Formula  Case  Method  Remark  Result
AlN  H–O complex (H(i)–O(N)), minimum-energy configuration at every charge state  hybrid DFT (HSE06)  the pair may not be bound; not checked against measurements  lowest principal value of the elastic dipole (positive if it expands the crystal) (charge +2, Fermi level at the valence band top) -0.4 eV; middle principal value of the elastic dipole (positive if it expands the crystal) (charge +2, Fermi level at the valence band top) 0.8 eV; highest principal value of the elastic dipole (positive if it expands the crystal) (charge +2, Fermi level at the valence band top) 17.6 eV
GaN  O–Li complex (O(N)–Li(Ga)), minimum-energy configuration at every charge state  HSEsol  not checked against measurements  lowest principal value of the elastic dipole (positive if it expands the crystal) (charge 0) -1.1 eV; middle principal value of the elastic dipole (positive if it expands the crystal) (charge 0) 3.2 eV; highest principal value of the elastic dipole (positive if it expands the crystal) (charge 0) 3.8 eV